Computed values

Crystal, Symmetry, Case, Method, Remark, Result
As4S3Te3, -, sheet, PBEsol, doubtful, electron affinity 5.04 eV
orthorhombic AlCuPt2, Pmmm, -, PBEsol, -, bulk modulus 220 GPa
rhombohedral MoH3F3, R3m, P = 12 GPa, HSE06+D3, -, calculated smallest direct gap 4.817 eV; hole mass (harmonic mean over directions) 1.505 m_e
Pd3NiAu2, P4/mmm, spins ferromagnetic, BLYP, doubtful: it includes the strain energy of another functional's geometry, formation energy 0.06 eV/atom
MgHgCdSe3, P3m1, -, r2SCAN, -, density 5.627 g/cm³; mean distance to the nearest neighbour 2.620 Å; lattice constant a 4.313 Å; lattice constant c 21.04 Å; mean distance from the Se site to its 4 nearest neighbours 2.638 Å
trigonal TiCuInCl6, P312, -1.5% isotropic strain within the (0001) plane, HSE06, -, volume 27.3 Å³/atom
triclinic C4H12I6O4Ta2, P-1, -, HSE06+D3, -, calculated band gap 2.39 eV
cubic Cu3Co, Pm-3m, -, PBEsol, without LO-TO splitting, highest zone-center phonon 266 cm-1
rhombohedral Pd4CaO8, R-3m, -3% isotropic strain within the (0001) plane, LDA, -, calculated band gap 0.00 eV
rhombohedral TaBiBa2O6, R-3, P = 6 GPa, PBEsol, -, volume 14.9 Å³/atom
tetragonal BaSb4O6, P4/mmm, -, SCAN+rVV10, -, density of states within about 0.4 eV of the Fermi level 0.126 states/eV per atom
orthorhombic NiPdCo2Mn4, Amm2, -, PET-OMat-S (machine-learned potential), -, lowest optical phonon at the zone centre (negative if imaginary) 127.3 cm⁻¹